Simulation summary

formula	symmetry	theory	average distance d_avg from Y to the 8 nearest atoms [angstrom]
triclinic La2Y3LiS8	P1, #1	r2SCAN meta-GGA	2.922